First-principles data

At the MS-B86bl level, RuCuAl$_4$ (C2/m, no. 12) (+3% uniaxial strain along [100]) shows an electronic density of states near the Fermi level (within about 0.2 eV) of 0.245 states/eV per atom.

At the optB86b-vdW level, Zn$_2$Ge$_3$ (C2/m, no. 12) shows an electronic density of states near the Fermi level (within about 0.2 eV) of 0.403 states/eV per atom.